Crystal; Space group; System; Method; Remark; Result
trigonal Zn2Bi6Te4Se2S5; P-3m1; start: r²SCAN; GW (G₀W₀@r²SCAN); -; calculated band-gap energy 1.2 eV
tetragonal ordered Hf0.25Ti0.75N; I4/mmm; H interstitial (H_i); r²SCAN; -; "binding energy of a single interstitial H atom -2.14 eV; relaxation volume of one H interstitial 2.9 Å³; M_tot(host cell + one H atom) − M_tot(host cell) 0.00 Bohr magnetons"
monoclinic ScK3Br6; C2/c; -; r²SCAN+rVV10; -; incompressibility 18 GPa
triclinic V2InSr2TlO10; P-1; -; r²SCAN; -; incompressibility 84 GPa
C14 Laves phase KAu2; P63/mmc; (0001) surface, another cut; r²SCAN; -; surface energy γ 0.4 J m⁻²
hexagonal ordered Na0.5Li0.5GeN; P63/mmc; -; r²SCAN+rVV10; -; volume 13 Å³/atom
tetragonal SnCa2Te3; I4/mmm; -; r²SCAN; -; "ρ 4.93 g/cm^3; formation energy ΔE_cp relative to the most competing phases 15 meV per atom; cohesive energy E_c 3.73 eV per atom"
tetragonal LaSr2Te3; I4/mmm; (110)-oriented surface; r²SCAN; -; work function φ 2.4 eV
lithiotantite (Ta3LiO8); -; (101)-oriented surface; r²SCAN; -; surface energy γ 1.1 J m⁻²
NiRh3SbO8; R-3m; -; r²SCAN+U; -; volume 12 Å³/atom
triclinic MoSc22YSe24S24; P1; -; r²SCAN; the magnetic order is undecided; "max. atomic moment 1.92 Bohr magnetons; saturation magnetic polarisation J_s 0.02 T; energy by which FM order is favored over the best competing order 0.0 meV per magnetic atom"
monoclinic BiSn2Co3VTaTi; Cm; (010)-oriented surface, spin-restricted; r²SCAN; -; surface energy γ 2.0 J m⁻²
reidite-type HfSiO4; -; H interstitial (H_i); r²SCAN; -; "binding energy of a single interstitial H atom -3.52 eV; relaxation volume of one H interstitial 2.5 Å³; M_tot(host cell + one H atom) − M_tot(host cell) 1 Bohr magnetons"
monoclinic ordered Zr0.5Ti2.5N2; C2/m; -; r²SCAN; -; "ρ 5.39 g/cm^3; formation energy ΔE_cp relative to the most competing phases 85 meV per atom; cohesive energy E_c 6.41 eV per atom; Fermi-level density of states 0.50 per eV per atom"
monoclinic Rb4AsBr3; P21; (102)-oriented surface; r²SCAN+rVV10; -; surface energy γ 0.2 J m⁻²
tetragonal NiCu2Si; I-4m2; -; r²SCAN; -; volume 11 Å³/atom
orthorhombic Ga3Pd4La2; Cmce; -; r²SCAN; -; "ρ 8.78 g/cm^3; formation energy ΔE_cp relative to the most competing phases 38 meV per atom; cohesive energy E_c 4.49 eV per atom; Fermi-level density of states 0.64 per eV per atom"
cubic GaPtFe2; F-43m; -; r²SCAN; -; incompressibility 184 GPa
monoclinic Ti4C3N; C2/m; -; r²SCAN; -; incompressibility 273 GPa
AcNiC2; Pmc21; (110) surface, no spin; r²SCAN; -; surface energy γ 1.0 J m⁻²
triclinic V8Y7O24; P1; -; r²SCAN; the magnetic order is undecided; "max. atomic moment 1.38 Bohr magnetons; saturation magnetic polarisation J_s 0.03 T; energy by which FM order is favored over the best competing order -3 meV per magnetic atom"
trigonal Be2Sr4Sb2S3; P-3m1; -; r²SCAN+rVV10; -; net magnetization 0.0 μB per atom
KNiO2; C2/m; -; a learned potential, on slabs that it relaxed and DFT didn't; -; "area-weighted surface energy of the Wulff shape (MLIP-relaxed slabs, no DFT relaxation) 0.42 J m⁻²; area fraction of the dominant facet family in the Wulff shape (MLIP-relaxed slabs, no DFT relaxation) 63 %; Wulff shape flatness (MLIP-relaxed slabs, no DFT relaxation) 1.78; equilibrium crystal shape (ECS) elongation from MLFF-relaxed slabs without DFT relaxation 2.47; equilibrium morphology sphericity (slabs optimised by ML potential, not by DFT) 0.75"
triclinic CaTh4As6O24; P1; neutral O vacancy (V_O), O-rich; r²SCAN; -; defect formation energy 2.1 eV
tetragonal Be2GeO4; I-42d; -; HSE; -; calculated band-gap energy 6.0 eV
monoclinic V3Bi2K3O12; C2/c; -; r²SCAN; -; "ρ 4.62 g/cm^3; formation energy ΔE_cp relative to the most competing phases -22 meV per atom; cohesive energy E_c 5.05 eV per atom"
LiIn2GaSb2Te2; P-4m2; -; G0W0 with spin-orbit coupling; -; calculated band-gap energy 0.9 eV
orthorhombic AlGaMgO4; Imma; (121)-oriented surface; r²SCAN; may be polar; surface energy γ 1.8 J m⁻²
orthorhombic Pt2OsMo3; Pmma; -; r²SCAN; -; volume 15 Å³/atom
hexagonal CuYO3; P63cm; -; r²SCAN+U; -; volume 12 Å³/atom
orthorhombic InCaN; Cmcm; neutral N vacancy (V_N); r²SCAN+rVV10; -; total magnetic moment change ΔM upon vacancy formation 0.00 Bohr magnetons
K2CdSnO4; I-4; -; r²SCAN; -; calculated band-gap energy 2.2 eV